Crystal	Symmetry	Functional	Result	experiment
SnCa₃Se₄	#13	r2SCAN	density 4.32 g/cm³; energy above competing phases 37 meV/atom; cohesive energy 4.27 eV/atom	-
Fe₇CuSi₄O₁₆	#7	r2SCAN+U	density 4.46 g/cm³; energy above competing phases 48 meV/atom	-
β-gallium monotelluride	-	r2SCAN	density 5.15 g/cm³	GaTe (monoclinic, C2/m): density = 5.44 g/cm³
Bi₄InTi₃Rb₂	#166	PBEsol	density 7.00 g/cm³; energy above competing phases 3 meV/atom; states at Fermi level 0.78 per eV per atom	-
Ca₂C₃N₂	#12	PBEsol	density 2.28 g/cm³; energy above competing phases 119 meV/atom	-
Sc2PN	P63/mmc	r2SCAN	density 3.77 g/cm³; energy above competing phases 227 meV/atom; cohesive energy 5.77 eV/atom; states at Fermi level 0.19 per eV per atom	-
AuNi₆Ge	#123	r2SCAN	density 11.05 g/cm³; energy above competing phases 83 meV/atom; cohesive energy 4.44 eV/atom; states at Fermi level 0.96 per eV per atom	-
Mo₂Hf₃Si₄	#19	r2SCAN	density 9.65 g/cm³; energy above competing phases 25 meV/atom; cohesive energy 6.18 eV/atom; states at Fermi level 0.44 per eV per atom	-
IrGa₂O₆	#58	r2SCAN	density 7.36 g/cm³; energy above competing phases 118 meV/atom; cohesive energy 4.68 eV/atom; states at Fermi level 0.37 per eV per atom	-
V₁₇S₃₂	#12	r2SCAN	density 3.56 g/cm³; energy above competing phases 26 meV/atom; cohesive energy 4.61 eV/atom	-
MoTaTe₂S₂	#164	r2SCAN+rVV10	density 7.35 g/cm³; energy above competing phases 42 meV/atom; cohesive energy 4.95 eV/atom; states at Fermi level 0.48 per eV per atom	-
Ga₂YSr₂S₆F	#113	r2SCAN+rVV10	density 3.40 g/cm³; energy above competing phases 193 meV/atom; cohesive energy 4.69 eV/atom	-
BaRuO3	P321	r2SCAN	density 6.50 g/cm³; energy above competing phases 18 meV/atom; cohesive energy 5.40 eV/atom	-
AuCu₄Sc	#216	r2SCAN	density 9.96 g/cm³; energy above competing phases -25 meV/atom; states at Fermi level 0.55 per eV per atom	-
MgCs₂Br₄	#139	r2SCAN+rVV10	density 4.03 g/cm³; energy above competing phases 14 meV/atom; cohesive energy 3.27 eV/atom	-
Sn₂KRbO₃	#166	r2SCAN+rVV10	density 4.48 g/cm³; energy above competing phases 10 meV/atom; cohesive energy 4.08 eV/atom	-